First-principles data

Formula; Space group; Case; Method; Remark; Result
SrPdMnGe2; I-4m2; (100) surface, 6.4 Å film; GGA-PBEsol; -; "mean NN distance 2.588 Å; z_max − z_min of the slab's atomic positions 4.411 Å; separation of the closest pair of atoms 2.407 Å"
Cd2Hg2STe3; R3m; (11-20) surface, 9.0 Å film; r2SCAN meta-GGA; -; valence band maximum below the vacuum level 5.47 eV
C3N; Cmmm, no. 65; neutral V_C (site 1 of 2), supercell of 32 atoms; r²SCAN+D3(BJ); -; "average outward displacement of the defect's nearest neighbors 0.034 Å; maximum host-atom displacement 0.087 Å"
TiIrGe; Pnma; (001) surface, 11.0 Å film; GGA-PBEsol; -; N(E) within ~0.2 eV of EF 0.826 states/eV per atom
Sn3IrLa; I4mm, no. 107; -; PET-OMAD-S (machine-learned potential); -; lowest Γ-point phonon frequency excluding acoustic modes (imaginary reported as negative) 48.80 cm-1
Ga3AlIn2P4As2; C2, no. 5; -; HSE06 hybrid DFT; -; heat of formation -0.46 eV atom⁻¹
ordered InP0.625As0.375; P3m1, no. 156; neutral In_P (site 1 of 5), supercell size: 48 atoms, reference: pure elements; MACE-MPA-0 (machine-learned potential); -; E_f 1.54 eV
ordered Cd0.375Hg0.25Zn0.375S; P3m1, no. 156; neutral Zn_Hg (site 2 of 2), supercell size: 48 atoms, reference: pure elements; BEEF-vdW; doubtful: it includes the strain energy of another functional's geometry; E_f -2.16 eV
AlCoTi; I4mm, no. 107; neutral V_Al, supercell of 27 atoms; PBEsol+DMFT; -; "largest persistent d-electron local moment in the paramagnet 0.246 μB; maximum short-time (τ = 0) d-shell moment 1.650 μB"
In3Cu2; P-3m1, no. 164; Sn_In (11-fold site), sublattice concentration 1/18; GGA-PBEsol; -; substitutional energy 0.10 eV
AgNa2PO4; I-42m, no. 121; -; HSE06 hybrid DFT; -; computed E_gap 3.39 eV
YAg2Al; Fm-3m; (110) surface, 7.1 Å film; HISS; -; E_vac − EF 3.78 eV
GdCuO3; Pnma; -; GGA-PBEsol; -; magnetic moment 1.40 μB per atom
YGe(100) slab; Pnma, no. 62; 3.9-Å-thick slab; GGA-PBEsol; -; E_vac − EF 2.75 eV
ζ′-SnAu5; -; Zr_Sn, sublattice concentration 1/4; r²SCAN+SOC; -; N(E) within ~0.4 eV of EF 0.319 states/eV per atom
YSeO3F(001) slab; P21/c, no. 14; 10.6-Å-thick slab; GGA-PBEsol; -; surface formation energy 0.52 J m-2
GaRh5S8; I-4m2, no. 119; neutral V_Rh (6-fold site), supercell of 28 atoms; HSE06 hybrid DFT; doubtful: the run may have ended in a false, metastable or unconverged electronic or spin state; N(E) within ~0.4 eV of EF 0.218 states/eV per atom
Cu2PdPt8; C2/m, no. 12; -; GGA-PBEsol; -; V/N 14.4 Å³/atom
Pt2YB; P3212, no. 153; Ir_Pt, sublattice concentration 1/18; PET-OMat-S (machine-learned potential); -; substitutional energy 0.51 eV
HfMgN2; P3m1, no. 156; -; r2SCAN meta-GGA; doubtful; effective mass of electrons 0.78 mₑ
AlGa4N2As3; R3m, no. 160; neutral V_As (site 2 of 3), supercell size: 30 atoms, reference: pure elements; GGA-PBEsol; doubtful: it relaxed to a cell whose proportions differ from the given one's by over 8%; E_f 1.48 eV
IrSr4O6; R-3c, no. 167; Se_O, sublattice concentration 1/24; PBE0; doubtful; computed largest energy gap near the Fermi level 2.110 eV
In3AuSr3Ge2; P-62m, no. 189; -; GGA-PBEsol; -; compression modulus 52 GPa
Mg2BaSb2; I4/mmm, no. 139; neutral V_Ba, supercell size: 45 atoms, reference: pure elements; vdW-DF-cx; doubtful: it includes the strain energy of another functional's geometry; E_f 4.03 eV
InZr2N; R-3m, no. 166; -; r2SCAN meta-GGA; -; heat of formation -1.19 eV atom⁻¹
NiFe2Mn(11-20) slab; P3m1, no. 156; 7.3-Å-thick slab; MS0; -; "N(E) within ~0.2 eV of EF 0.647 states/eV per atom; near-EF spin polarization -47.68 %; highest spin magnetic moment among all atomic sites 4.206 μB"
PbSnSSe; R3m; neutral S interstitial, 32-atom cell; GGA-PBEsol; -; maximum host-atom displacement 1.037 Å
ScYLa2O6; Pm, no. 6; neutral V_La (site 2 of 2), supercell size: 30 atoms, reference: pure elements; GGA-PBEsol; -; E_f 10.80 eV
Al2Pt3Sc(10-10) slab; P63/mmc, no. 194; 11.1-Å-thick slab; GAM; doubtful: it includes the strain energy of another functional's geometry; surface formation energy 2.00 J m-2
Ag5CuAs2S8; C2, no. 5; -; PET-MAD-S 1.6 (machine-learned potential); -; compression modulus 57 GPa
WCs2Br6(111) slab; Fm-3m, no. 225; 18.3-Å-thick slab; GGA-PBEsol; -; N(E) within ~0.2 eV of EF 1.272 states/eV per atom
Bi2ZnO6; P-31m, no. 162; -; vdW-DF2; -; N(E) within ~0.2 eV of EF 0.321 states/eV per atom